diamond-cubic Ge (Fd-3m), vacancy of Ge next to interstitial H, at the measured lattice, charge -3 | DFT-r2SCAN | atoms-in-molecules (AIM) charge of one germanium atom 2.1 Å from the defect's center: 0.25 e | atoms-in-molecules (AIM) charge of one germanium atom 2.2 Å from the defect's center: 0.10 e | Ge Bader charge (mean of 2 atoms, 2.3 Å from defect centre): 0.08 e | Ge Bader charge (mean of 3 atoms, 3.6 Å from defect centre): -0.02 e | Ge Bader charge (mean of 6 atoms, 3.9 Å from defect centre): -0.02 e | atoms-in-molecules (AIM) charge of one germanium atom 4.3 Å from the defect's center: -0.04 e
zinc-blende Si0.5Ge0.5, vacancy-O pair (V_Ge–O_i), an ordered alloy, charge 0, atom: Ge with 4 Si at 2.42 to 2.53 Å, 3.6 Å from the defect | DFT-r2SCAN | ground-state Bader charge of Ge: -0.24 e | Δq_Bader(Ge) relative to the pristine bulk: 0.11 e
rutile GeO2 (P42/mnm), N on O's site next to a vacancy of O, charge +1 | DFT-r2SCAN | Ge Bader charge (mean of 2 atoms, 1.6 Å from defect centre): 2.41 e | O Bader charge (mean of 4 atoms, 2.4 Å from defect centre): -1.29 e | atoms-in-molecules (AIM) charge of one germanium atom 3.1 Å from the defect's center: 2.52 e | O Bader charge (mean of 2 atoms, 3.3 Å from defect centre): -1.30 e | atoms-in-molecules (AIM) charge of one germanium atom 3.3 Å from the defect's center: 2.50 e | O Bader charge (mean of 4 atoms, 3.5 Å from defect centre): -1.27 e
TiAl3 (I4/mmm), Ge atom occupying an Al lattice site (Ge_Al), lowest-energy inequivalent site | DFT-r2SCAN | Ge Bader charge: -1.25 e | Ge site moment, m(Ge): 0.0 Bohr magnetons | V_rel: -0.8 Å3 | shortest Ge-Ti interatomic distance: 2.63 angstrom | shortest Ge-Al interatomic distance: 2.90 angstrom
SiC (F-43m), substitutional Ge on the Si site at the (111) intrinsic stacking fault, net charge 0 e | r²SCAN (VASP) | Bader charge on Ge at the site closest to the fault plane: 1.5 e | distance from Ge on the site closest to the fault plane to its nearest C neighbor: 1.957 angstrom | off-center displacement of Ge at the site closest to the fault plane: 0.01 angstrom | QTAIM charge of Ge at a site remote from the fault: 1.5 e | shortest Ge–C bond length far from the fault: 1.956 angstrom | off-center displacement of Ge far from the fault: 0.00 angstrom
alpha-quartz SiO2, Ge-F pair (Ge_Si–F_i), charge -1, atom: Ge with 4 O at 1.78 to 1.83 Å and 1 F at 1.84 Å, part of the defect | DFT-r2SCAN | ground-state Bader charge of Ge: 2.62 e
bare C54-TiSi2(001), Ge atom (in GeH3; bonded to 3 H, and to Si and Ti of the surface) of reacted GeH4 (split into GeH3 (on Si and Ti) and H (on Si and Ti)), coverage 0.64 per nm² | r²SCAN on r²SCAN+rVV10 geometries (remark: the thin slab distorts; the surface is metastable, as it has a lower form; other products may be lower) | ground-state Bader charge of Ge: 0.63 e | Ge Bader charge (core-hole state, incl. hole charge): 0.47 e | adsorbate Bader electron gain in the core-hole state (overstates charge transfer): 0.86
Fe (Im-3m), cleavage through a sheet of Ge on Fe sites in the (110) plane, 4.55 Ge per nm² or 1 per 4 primitive cells of the plane, neutral cell, cut between atomic planes 1.97 Å apart, with Ge on the relaxed surface after cleaving | DFT-PBEsol | Ge Bader charge: -0.22 e | shortest Ge-Fe interatomic distance: 2.427 angstrom | signed perpendicular distance Δz of Ge above the outermost atom of the host: 0.25 angstrom | Ge site moment, m(Ge): 0.12 Bohr magnetons
pristine copper (111) substrate, Ge atom (in Ge2H5; bonded to 2 H and Ge, and to 3 Cu of the surface) of reacted Ge2H6 (split into Ge2H5 (on Cu) and H (on Cu)), surface coverage 1.14 nm⁻² | r²SCAN on r²SCAN+rVV10 geometries (remark: other products may be lower) | ground-state Bader charge of Ge: 0.47 e | Ge Bader charge (core-hole state, incl. hole charge): 0.29 e | adsorbate Bader electron gain in the core-hole state (overstates charge transfer): 0.83
beta-Si3N4, C-Ge pair (C_Si–Ge_Si), charge 0, atom: Ge with 4 N at 1.82 to 1.85 Å, part of the defect | DFT-r2SCAN | ground-state Bader charge of Ge: 2.17 e
GaP (F-43m), substitutional Ge on the Ga site at the (111) intrinsic stacking fault, net charge +1 e | r²SCAN (VASP) | Bader charge on Ge at the site closest to the fault plane: 0.7 e | distance from Ge on the site closest to the fault plane to its nearest P neighbor: 2.351 angstrom | off-center displacement of Ge at the site closest to the fault plane: 0.00 angstrom | QTAIM charge of Ge at a site remote from the fault: 0.7 e | shortest Ge–P bond length far from the fault: 2.352 angstrom | off-center displacement of Ge far from the fault: 0.00 angstrom
InSb (F-43m), Ge on Sb's site at the intrinsic stacking fault on (111), charge -1 | r²SCAN (VASP) | Bader charge on Ge at the site closest to the fault plane: -0.4 e | distance from Ge on the site closest to the fault plane to its nearest In neighbor: 2.639 angstrom | off-center displacement of Ge at the site closest to the fault plane: 0.00 angstrom | QTAIM charge of Ge at a site remote from the fault: -0.4 e | shortest Ge–In bond length far from the fault: 2.637 angstrom | off-center displacement of Ge far from the fault: 0.00 angstrom
baddeleyite (ZrO2), Ge atom occupying a Zr lattice site (Ge_Zr), charge -2, atom: Ge with 3 O at 1.94 to 2.03 Å, part of the defect | DFT-r2SCAN | ground-state Bader charge of Ge: 1.43 e
GaN (P63mc), Ga-site Ge at an IDB* on the (10-10) plane, net charge +1 e | DFT-r2SCAN | Bader charge on Ge at the site closest to the fault plane: 2.07 e | d_min(Ge–X) at the site nearest the fault plane, X = any neighboring atom: 1.87 angstrom | QTAIM charge of Ge at a site remote from the fault: 2.07 e | shortest interatomic distance to Ge at a site far from the fault: 1.88 angstrom
an extra Ge atom in hydrogenated amorphous silicon nitride (SiN:H) with 20% H, charge +4, mean over cells' lowest sites | DFT-r2SCAN (remark: the glass is a bond-switching model; the guest binds to a flaw of the glass in some cells) | net Bader charge of Ge: 1.60 e | M_tot: 0 Bohr magnetons
bare CoSi2(111), ending in a Si-Co-Si trilayer, Ge atom (in GeH2; bonded to 2 H, and to Co and Si of the surface) of reacted GeH4 (split into GeH2 (on Co and Si) and 2 × H (on Si)), coverage 0.91 per nm² | r²SCAN on r²SCAN+rVV10 geometries (remark: other products may be lower) | ground-state Bader charge of Ge: 0.86 e | Ge Bader charge (core-hole state, incl. hole charge): 0.61 e | adsorbate Bader electron gain in the core-hole state (overstates charge transfer): 1.03